Simulation summary

* gas-phase dissociative electron attachment e⁻ + InMe2(SH) → InMe(SH)⁻ + CH3: r2SCAN-D4//ωB97X-D3(BJ) (remark: not checked against measurements) 0 K thermochemical threshold energy 0.58 eV
* gas-phase reaction e + MoClBr3 → MoClBr2 + Br⁺ + 2e: B2GP-PLYP-D3(BJ)//ωB97X-D3(BJ) (remark: not checked against measurements) 0 K thermochemical threshold energy 14.70 eV
* gas-phase reaction e + CBr2 → CBr + Br⁺ + 2e: B2GP-PLYP-D3(BJ)//ωB97X-D3(BJ) (remark: this method's mean absolute error is over its lab check's limit) 0 K thermochemical threshold energy 14.30 eV
* the gas-phase dissociative ionization e⁻ + MoH2F2 → MoHF2⁺ + H + 2 e⁻: ωB97M-V//ωB97X-D3(BJ) (remark: not checked against measurements; a ground state's spin is unsure) 0 K thermochemical threshold energy 11.61 eV
* the gas-phase dissociative ionization e⁻ + SnH(OMe)2 → Sn(OMe)2⁺ (rearranged) + H + 2 e⁻: r2SCAN-D4//ωB97X-D3(BJ) (remark: not checked against measurements) 0 K thermochemical threshold energy 9.29 eV
* dissociative electron attachment to gas-phase CFCl2Br yielding Br⁻ and CFCl2: ωB97M-V//ωB97X-D3(BJ) (remark: not checked against measurements) 0 K thermochemical threshold energy -0.75 eV
* dissociative attachment process e + TaHCl4 → H + TaCl4⁻ in the gas phase: ωB97M-V//ωB97X-D3(BJ) (remark: not checked against measurements; a ground state's spin is unsure) 0 K thermochemical threshold energy 0.47 eV
* gas-phase ion-pair formation e⁻ + Ge(OEt)3 → Ge(OEt)2⁻ + OEt⁺ (rearranged) + e⁻: PBE0-D3(BJ)//ωB97X-D3(BJ) (remark: not checked against measurements) 0 K thermochemical threshold energy 7.49 eV
* gas-phase dissociative ionization e⁻ + StBu → tBu + S⁺ + 2 e⁻, parent molecule: tert-butanethiyl radical: ωB97M-V//ωB97X-D3(BJ) (remark: not checked against measurements) 0 K thermochemical threshold energy 13.37 eV
* gas-phase ion-pair dissociation e⁻ + FeI2(CO) → FeI(CO)⁺ + I⁻ + e⁻: r2SCAN-D4//ωB97X-D3(BJ) (remark: not checked against measurements) 0 K thermochemical threshold energy 7.53 eV
* gas-phase dissociative electron attachment e⁻ + In(SiMe3)Cl2 → InCl2 + SiMe3⁻: ωB97M-V//ωB97X-D3(BJ) (remark: not checked against measurements) 0 K thermochemical threshold energy 2.00 eV
* gas-phase ion-pair formation e⁻ + GaMe2(PH3) → GaMe(PH3)⁺ + CH3⁻ + e⁻: CCSD(T)//ωB97X-D3(BJ) (remark: not checked against measurements) 0 K thermochemical threshold energy 8.53 eV
* the gas-phase dissociative ionization e⁻ + GaMe2(iBu) → GaMe2 + iBu⁺ (rearranged) + 2 e⁻: ωB97M-V//ωB97X-D3(BJ) (remark: not checked against measurements) 0 K thermochemical threshold energy 9.45 eV
* gas-phase ion-pair formation e⁻ + ZnMe2(NMe3) → ZnMe(NMe3)⁺ + CH3⁻ + e⁻: B2GP-PLYP-D3(BJ)//ωB97X-D3(BJ) (remark: not checked against measurements) 0 K thermochemical threshold energy 7.76 eV
* gas-phase ion-pair formation e⁻ + GeMe2(vinyl) → GeMe2⁺ + C2H3⁻ + e⁻: CCSD(T)//ωB97X-D3(BJ) (remark: not checked against measurements) 0 K thermochemical threshold energy 9.77 eV
* the gas-phase dissociative electron attachment e⁻ + ZrClBr3 → ZrBr3⁻ + Cl: CCSD(T)//ωB97X-D3(BJ) (remark: not checked against measurements; a ground state's spin is unsure) 0 K thermochemical threshold energy 3.39 eV
* gas-phase dissociative ionization e⁻ + BMeF → BMe + F⁺ + 2 e⁻: ωB97M-V//ωB97X-D3(BJ) (remark: not checked against measurements) 0 K thermochemical threshold energy 23.31 eV
* gas-phase dissociative electron attachment e⁻ + Al(EtCp) → Al + EtCp⁻: CCSD(T)//ωB97X-D3(BJ) (remark: not checked against measurements) 0 K thermochemical threshold energy 2.22 eV
* gas-phase dissociative electron attachment e⁻ + MoCp2H2 → MoCp2H + H⁻: r2SCAN-D4//ωB97X-D3(BJ) (remark: not checked against measurements) 0 K thermochemical threshold energy 2.09 eV
* gas-phase dissociative ionization e⁻ + InCl(OiPr) → InCl + OiPr⁺ (rearranged) + 2 e⁻: r2SCAN-D4//ωB97X-D3(BJ) (remark: not checked against measurements) 0 K thermochemical threshold energy 6.90 eV
* the gas-phase dissociative ionization e⁻ + Zn(O2CH) → Zn⁺ + O2CH + 2 e⁻: B2GP-PLYP-D3(BJ)//ωB97X-D3(BJ) (remark: not checked against measurements) 0 K thermochemical threshold energy 11.59 eV
* gas-phase dissociative electron attachment e⁻ + n-C5H12 → nPr⁻ + C2H5, parent molecule: pentane: B2GP-PLYP-D3(BJ)//ωB97X-D3(BJ) (remark: not checked against measurements) 0 K thermochemical threshold energy 3.74 eV
* the gas-phase dissociative ionization e⁻ + Co(CO)2(NO)(N2) → Co(CO)2(NO) + N2⁺ + 2 e⁻: B2GP-PLYP-D3(BJ)//ωB97X-D3(BJ) (remark: not checked against measurements) 0 K thermochemical threshold energy 16.25 eV
* gas-phase dissociative ionization e⁻ + SbH2(NEtMe) → SbH2⁺ + NEtMe + 2 e⁻: CCSD(T)//ωB97X-D3(BJ) (remark: not checked against measurements) 0 K thermochemical threshold energy 10.65 eV